First-principles data

Hf2MoPd [P4/mmm] by r2SCAN → DOS at the Fermi level 0.61 per eV per atom
Ta4WRu3 [I4/mmm] by r2SCAN → DOS at the Fermi level 0.68 per eV per atom
MoMnIrSi [F-43m] by r2SCAN → DOS at the Fermi level 0.27 per eV per atom
LaCo2Zn [R-3m] by r2SCAN → DOS at the Fermi level 0.58 per eV per atom